Calculations on rhombohedral CaHfO₂F₂ (No. 160) with SevenNet-l3i5 (machine-learned potential) yield a lowest Γ-point phonon frequency excluding acoustic modes (imaginary reported as negative) of 115.9 cm-1.

Calculations on the (010) surface of monoclinic Ge₃Si₆C (No. 8) (5.6 Å thick) with DFT-PBEsol yield a mean nearest-neighbor separation of 2.197 Å, a separation of the film's two opposite outermost atomic planes of 4.668 Å and a minimum nearest-neighbour distance of 1.895 Å.

With DFT (LDA), we obtain for a neutral antimony-site vacancy (site 2 of 2) in rhombohedral CdSb₂TiS₆ (No. 146) (supercell of 30 atoms) a computed max. energy gap near E_F of 0.591 eV and a computed HOMO-LUMO gap of 0.000 eV.

Calculations on a sulfur-for-selenium substitution in rhombohedral silver tin diselenide (No. 166) (site fraction 1/14) with DFT-PBE yield an a-axis length of 4.058 Å, a unit cell dimension c of 19.70 Å, an average distance from the dopant site to its 6 nearest neighbors of 2.800 Å and a change in average atomic volume of -0.795 %.

Calculations on the (0001) surface of beta-germanium(IV) nitride (No. 176) (6.2 Å thick) with HSE06@PBE yield a computed electronic band gap of 2.2 eV.

With r2SCAN+D3(BJ), we obtain for neutral lithium in an interstitial position in 2H-silicon carbide (No. 186) (Si-rich chemical potentials, 48 atoms per supercell, biaxial ε_∥ = -0.75% in (0001)) (remark: doubtful: it includes the strain energy of another functional's geometry) an E_form of 3.3 eV.

Calculations on the (111) surface of W (Im-3m) (7.3 Å film) with DFT-PBEsol yield an electron work function of 4.4 eV. In experiments on it, the work function is 4.6 eV ((111) face, clean substrate before CO adsorption).

With DFT-PBEsol, we obtain for CdCl2-type cobalt dichloride (No. 166) a net magnetization of 1.0 μ_B/atom.

With DFT-PBE, we obtain for a neutral As-on-Ga antisite (site 1 of 2) in GaB6As (C2) (32-atom cell, from the pure elements) an E_form of -0.8 eV.

Calculations on Cs2ZrPAs (Immm) with SevenNet-l3i5 (machine-learned potential) (remark: doubtful: it relaxed to a cell whose proportions differ from the given one's by over 8%) yield a formation energy from the elements of -0.4 eV per atom.

With PBE+D3(BJ), we obtain for a sheet of Sn5Ge5H4 an IP of 4.5 eV.

Calculations on a neutral H interstitial in CdHgTe2 (P3m1) (36-atom cell) with DFT-PBEsol yield a maximum change in position of a host atom of 0.682 Å.